DFT results

r²SCAN run on Pr3Pd4Ge4 (Immm), (015) surface finished: surface energy = 1.12 J m⁻²
r²SCAN run on rhombohedral Mo₂NbTi₂ (R-3m), (11-20) surface finished: surface energy = 2.37 J m⁻²
r²SCAN run on Zr3Cd3O (Fd-3m), (111) surface finished: surface energy = 1.19 J m⁻²
r²SCAN+rVV10 run on monoclinic In₅As₃S₃ (Cm), (13-3) surface (remark: may be polar) finished: surface energy = 0.69 J m⁻²
r²SCAN run on orthorhombic NpBaO₄ (Pbcm), (120) surface finished: surface energy = 0.84 J m⁻²
RPBE run on orthorhombic Ga₆PtRu₅ (Immm), (100) surface finished: surface energy = 1.43 J m⁻²
r²SCAN run on double perovskite calcium orthotellurate, (10-2) surface finished: surface energy = 1.25 J m⁻²
r²SCAN run on SrCa3O4 (I4/mmm), (100) surface finished: surface energy = 0.69 J m⁻²
r²SCAN+rVV10 run on trigonal Sn₂CdTe₃ (P-3m1), (0001) surface finished: surface energy = 0.45 J m⁻²
r²SCAN+rVV10 run on monoclinic In₂AgAsS₂ (Cc), (33-1) surface finished: surface energy = 0.61 J m⁻²
r²SCAN run on tetragonal GaCaP (P4/nmm), (210) surface finished: surface energy = 0.56 J m⁻²
r²SCAN run on cubic ZrO2 (Fm-3m), (211) surface finished: surface energy = 1.41 J m⁻²; vs observed: ZrO2 (amorphous): mean surface energy = 0.5 J/m² (surface in air, drop solution calorimetry)
r²SCAN run on tetragonal GaSiO₃ (I4₁/a), (100) surface finished: surface energy = 0.69 J m⁻²
r²SCAN run on tetragonal Ti₂Si (I4/mcm), (112) surface finished: surface energy = 2.36 J m⁻²
r²SCAN run on Cu2Al2TeS3 (C2), (11-1) surface finished: surface energy = 0.49 J m⁻²
r²SCAN run on stannite Cu2ZnSiS4 (I-42m), (101) surface finished: surface energy = 0.65 J m⁻²
r²SCAN+D4 run on hexagonal Zr₄BiTe₃ (P-6m2), (10-14) surface finished: surface energy = 1.12 J m⁻²
r²SCAN run on orthorhombic Ir₃Mg (Imm2), (101) surface finished: surface energy = 2.13 J m⁻²
r²SCAN run on TbNiAl (P-62m), (11-20) surface, no spin finished: surface energy = 1.48 J m⁻²
r²SCAN+rVV10 run on monoclinic AuTlBr₄ (C2/c), (110) surface finished: surface energy = 0.23 J m⁻²
r²SCAN run on orthorhombic ReTiB (Cmcm), (170) surface finished: surface energy = 3.56 J m⁻²
r²SCAN run on trigonal Cd₂CaAs₂ (P-3m1), (20-21) surface finished: surface energy = 0.61 J m⁻²
r²SCAN+rVV10 run on HoZrSb (I4/mmm), (001) surface finished: surface energy = 1.08 J m⁻²
LDA run on orthorhombic BiZr (Cmcm), (130) surface finished: surface energy = 1.19 J m⁻²